First-principles data

We ran DSH on manganese-site iron (Fe_Mn) in Mn1 Se1 (I-4m2, no. 119) (substitution level 1/16) (remark: doubtful) and found that its theoretical largest Eg near the Fermi energy is 3.563 eV. When undoped Mn1 Se1 (NaCl type, Fm-3m) is measured, the band gap is 2.5 eV.
We ran HSE on a neutral platinum monovacancy (V_Pt) (next to 1 S and 5 Te) in a sheet of ordered PtS0.5Te1.5 (36-atom supercell) (remark: doubtful: the cell, or its vacuum, may be too small for this result) and found that its theoretical largest Eg near the Fermi energy is 1.268 eV and its theoretical occupied-unoccupied gap is 1.268 eV.
We ran LDA on oxygen-site phosphorus (P_O) (2-fold site) in Li1 Nb1 O3 (Pm, no. 6) (substitution level 1/18) (remark: doubtful) and found that its theoretical largest Eg near the Fermi energy is 0.568 eV. When undoped Li1 Nb1 O3 (R3c) is measured, the optical gap is 3.78 eV (single crystal, indirect, non-reduced crystal, optical absorption).
We ran DD-PBE0 on calcium-site vanadium in K2NiF4-type Ca2SiO4 (substitution level 1/10) and found that its theoretical largest Eg near the Fermi energy is 5.177 eV, its theoretical occupied-unoccupied gap is 5.177 eV, its net spin magnetization integrated over the cell is 3 μB and its largest atomic spin magnetic moment is 2.686 μB.
When K substituting for Cs in CsSnTe2S (P-1) (12.5% K) is calculated with sX-LDA, the theoretical largest Eg near the Fermi energy is 1.198 eV and the theoretical occupied-unoccupied gap is 1.198 eV.
When Al1 Mg1 N1 O1 (Pca2_1, no. 29) is calculated with r²SCAN+D4, the theoretical largest Eg near the Fermi energy is 3.596 eV and the theoretical occupied-unoccupied gap is 3.596 eV.
We ran r²SCAN on zinc-site cobalt (Co_Zn) in spinel ZnGa2O4 (Fd-3m, no. 227) (substitution level 1/4) and found that its theoretical largest Eg near the Fermi energy is 1.405 eV and its theoretical occupied-unoccupied gap is 1.405 eV.
We ran r²SCAN on Ge substituting for Si in SnHfSi2O7 (C2) (25% Ge) (remark: doubtful: the cells may differ in a second way, such as a distortion that only some of them made, so their differences needn't come from the stated change) and found that its theoretical largest Eg near the Fermi energy is 3.426 eV and its theoretical occupied-unoccupied gap is 3.426 eV.